When a (10-10) film of ScZr2N3 (about 11 Å thick ({211} on the underlying cubic axes), with C for the outermost N) is calculated with DFT (r2SCAN), the work function is 3.90 eV.
When the (110) surface of Sr5CaZn4 (space group P4/mmm) (10.9 Å film) is calculated with DFT (r2SCAN), the work function is 2.72 eV.
When tetragonal Mg6AuGa(1 0 0) surface (space group I4/mmm, #139) (d_slab = 7.4 Å) is calculated with DFT (r2SCAN), the work function is 3.86 eV.
We ran DFT-PBEsol on tetragonal Mg5PdCu4(1 1 0) surface (space group P4/mmm, #123) (d_slab = 8.8 Å) and found that its work function is 3.85 eV.
When tetragonal Mo5Pt4(1 1 0) surface (space group I4/mmm, #139) (d_slab = 11.8 Å) is calculated with HISS, the work function is 4.56 eV.
We ran DFT-PBEsol on the (311) surface of Mn3Pt (space group Pm-3m) (5.4 Å film) (remark: doubtful) and found that its work function is 4.31 eV.
When a (110)-oriented film of Ti2NbRu3 (approximately 9 Å thick, {110} in cubic notation, with cobalt replacing the outermost ruthenium) is calculated with HISS, the work function is 4.45 eV.
When orthorhombic La5IrGa2(0 1 0) surface (space group Pbam, #55) (d_slab = 18.1 Å) is calculated with hybrid DFT (HSE06), the work function is 2.68 eV.
When Bi (rhombohedral, R-3m) is measured, the work function is 4.34 eV. When hexagonal bismuth(0001) surface (space group P63/mmc, #194) (d_slab = 10.4 Å) is calculated with DFT (r2SCAN), the work function is 4.03 eV.
When monoclinic In5Sn2(0 0 1) surface (space group C2/m, #12) (d_slab = 7.4 Å) is calculated with DFT-PBEsol, the work function is 4.07 eV.
When the (101) surface of HfAgGe2 (space group P4/nmm) (10.7 Å film) is calculated with DFT-PBEsol, the work function is 4.91 eV.
We ran hybrid DFT (HSE06) on hexagonal CoIn8(10-10) surface (space group P-62m, #189) (d_slab = 13.5 Å) and found that its work function is 4.01 eV.
We ran r2SCAN+rVV10 on tetragonal Co3Pd(1 0 0) surface (space group I4/mmm, #139) (d_slab = 3.6 Å) and found that its work function is 4.63 eV.
We ran hybrid DFT (HSE06) on rhombohedral Mg2LaAu4Zn(11-20) surface (space group R-3m, #166) (d_slab = 6.8 Å) and found that its work function is 3.86 eV.
We ran hybrid DFT (HSE06) on rhombohedral Bi2SbTe(11-20) surface (space group R-3m, #166) (d_slab = 13.8 Å) and found that its work function is 4.06 eV.
We ran BEEF-vdW on a (101)-oriented film of platinum silicide (t ≈ 8 Å, outermost Pt atoms replaced with Ni) and found that its work function is 4.75 eV.
When a (010)-oriented film of Ta5Sn (approximately 14 Å thick, {110} in cubic notation, with niobium replacing the outermost tantalum) is calculated with DFT (r2SCAN), the work function is 4.74 eV.
We ran BLYP+U on the (001) surface of Ti2AlO5 (space group Cmcm) (14.5 Å film) and found that its work function is 3.20 eV.
We ran vdW-DF-C09 on tetragonal CaHfIr(1 0 0) surface (space group P4/nmm, #129) (d_slab = 4.5 Å) and found that its work function is 1.86 eV.
We ran DFT (LDA) on cubic ScZrRuCo(1 1 0) surface (space group F-43m, #216) (d_slab = 11.2 Å) and found that its work function is 4.25 eV.
We ran BEEF-vdW on the (100) surface of MoFePtNi (space group I-4m2) (3.6 Å film) and found that its work function is 4.92 eV.
When tetragonal LaNi9In2(1 0 0) surface (space group P4/mbm, #127) (d_slab = 4.1 Å) is calculated with PBEsol+SOC, the work function is 4.70 eV.
When the (010) surface of TaNbAsP (space group Cm) (5.1 Å film) is calculated with DFT-PBEsol, the work function is 4.59 eV.
We ran r2SCAN+SOC on monoclinic PdAuBi4(0 1 0) surface (space group P21/c, #14) (d_slab = 10.2 Å) and found that its work function is 4.09 eV.